amorphous form of InGaZnO4, In atom (bonded to 6 O; 3.05 Å from the defect) at interstitial H (charge -1; as a hydroxyl; nearest metals Ga at 2.7 Å, In at 2.8 Å, In at 2.8 Å, Zn at 2.9 Å and In at 2.9 Å) by HSE06 on r2SCAN geometries (remark: such values missed their lab check, which had only other elements; a learned potential made the glass; it may ionize in a larger cell; metals trap two of the electrons, and in HSE06 such forms are almost never as stable as charge +1; the sign means little, as η is near 1) → C_Q(¹¹⁵In) 175 MHz